Simulation summary

Y2SnC (P63/mmc) / r²SCAN+SOC / enthalpy of formation -0.72 eV per atom
LaScO3 (P2/c) / DFT (PBEsol) / enthalpy of formation -3.45 eV per atom
RuCo2NiAl2 (P3m1) / PET-OMat-S (machine-learned potential) / enthalpy of formation -0.32 eV per atom
In3GaSe3S (Cm) / MACE-MPA-0+D3(BJ) (machine-learned potential) / enthalpy of formation -0.54 eV per atom
Fe4Co3Ni (I4/mmm) / DFT (PBEsol) / enthalpy of formation 0.01 eV per atom
C22H25Br2NO2S2Pb (P-1) / r²SCAN+D3(BJ) / enthalpy of formation -0.09 eV per atom
Ta4IrRhCo2 (Amm2) / BEEF-vdW (remark: doubtful: it includes the strain energy of another functional's geometry) / enthalpy of formation -0.26 eV per atom
Fe2CuAl2Ga (I4/mmm) / PET-OMat-S (machine-learned potential) / enthalpy of formation -0.23 eV per atom
ScTa2In4 (I4/mmm) / r²SCAN+D3(BJ)-ATM / enthalpy of formation -0.10 eV per atom
Ca3HfZrO7 (I4mm) / DFT (PBEsol) / enthalpy of formation -3.25 eV per atom
Fe3Ni (Immm) / PET-OMat-S (machine-learned potential) / enthalpy of formation 0.03 eV per atom
Mo2Ir3Co3 (Pm) / MS2 (remark: doubtful: it includes the strain energy of another functional's geometry) / enthalpy of formation -0.22 eV per atom
BeMn2Se2Te (P3m1) / hybrid DFT (HSE06) (remark: not the ground state) / enthalpy of formation -0.85 eV per atom
Mg3Zn4Se7 (R3m) / PET-MAD-S 1.6 (machine-learned potential) / enthalpy of formation -1.12 eV per atom
CrMn3 (Pm-3m) / RPA@PBEsol (remark: doubtful: it includes the strain energy of another functional's geometry) / enthalpy of formation 0.14 eV per atom
Ta3W2Ru (Cmmm) / DFT (r2SCAN) (remark: doubtful: it includes the strain energy of another functional's geometry) / enthalpy of formation -0.25 eV per atom
CsNa2As (R-3m) / PBEsol+D3 / enthalpy of formation -0.45 eV per atom
KNi2S2 (I4/mmm) / DFT (LDA) (remark: doubtful: it includes the strain energy of another functional's geometry) / enthalpy of formation -0.74 eV per atom
Cr2SnC (R3m) / DFT (PBEsol) / enthalpy of formation 0.02 eV per atom
Sb2CuCS2 (P3m1) / DFT (PBEsol) / enthalpy of formation 0.37 eV per atom
MgPb2ZnTe4 (I-4) / DFT (PBEsol) / enthalpy of formation -0.32 eV per atom
CoNi4Au3 (Cmmm) / DFT (LDA) / enthalpy of formation 0.13 eV per atom
Nb2MoNi (Fm-3m) / RPA@r²SCAN / enthalpy of formation -0.02 eV per atom
Ta7Pd (Pm-3) / SevenNet-0 (machine-learned potential) / enthalpy of formation -0.12 eV per atom